DFT results

Task: estimate the DFT (PBEsol) result for a neutral cesium vacancy (V_Cs) in rock-salt CsF (Fm-3m, No. 225) (32-atom supercell).
Answer: net spin moment of the cell 0.966 μB and largest spin moment on one atom 0.053 μB

Task: estimate the DFT (PBE) result for the hcp Zn(10-10) surface (P63/mmc, No. 194) (9.1 Å thin film).
Answer: surface energy 0.65 J/m2
In experiments on Zn (P63/mmc), the mean surface energy is 0.83 J/m² (solid-vapor, at the melting point).

Task: estimate the DFT (PBE) result for the SrIn2As2(11-20) surface (P63/mmc, No. 194) (8.6 Å thin film).
Answer: ionization potential 3.62 eV

Q: What does DFT (LDA) give for the orthorhombic NiGe(001) surface (Pnma, No. 62) (8.8 Å thin film)?
A: The density of states within about 0.2 eV of the Fermi level is 0.515 states/eV per atom.

Task: estimate the DFT (PBEsol) result for A15 Zr3Au (Pm-3n).
Answer: density of states within about 0.4 eV of the Fermi level 0.975 states/eV per atom

Q: What does HSEsol give for a neutral tin vacancy (V_Sn) in SnSi5 (P3m1, No. 156) (24-atom supercell) (remark: doubtful: the moment doesn't fit the electron count, so bands are partly filled on this k-mesh)?
A: The calculated gap between filled and empty levels is 0.000 eV, the net spin moment of the cell is 1.5 μB and the largest spin moment on one atom is 0.170 μB.

Task: estimate the DFT (r2SCAN) result for the ordered Sc0.5In0.5N(11-20) surface (P3m1, No. 156) (3.6 Å thin film).
Answer: electron affinity 2.77 eV

Task: estimate the DFT (PBEsol) result for the Nb4CN2(100) surface (I-4m2, No. 119) (4.4 Å thin film).
Answer: surface energy 1.86 J/m2

Q: What does DFT (PBEsol) give for the hexagonal GeO2(0001) surface (5.7 Å thin film)?
A: The mean distance to the nearest neighbour is 1.700 Å, the distance between the film's outermost nuclei is 4.831 Å and the shortest distance between two atoms is 1.631 Å.

Task: estimate the PET-OMat-S (machine-learned potential) result for germanium replacing antimony (Ge_Sb) in K5CuSb2 (R-3m, No. 166) (+1.2% biaxial strain in the (0001) plane (indexed on the ordered cell), 1 in 8).
Answer: substitution energy 1.69 eV

Q: What does DFT (PBEsol) give for the PbGeCSi(11-20) surface (P3m1, No. 156) (3.8 Å thin film)?
A: The electron affinity is 3.93 eV.

Q: What does RPBE give for ordered Ga0.2Al0.8As (Imm2, No. 44)?
A: The electron effective mass is 0.10 m_e.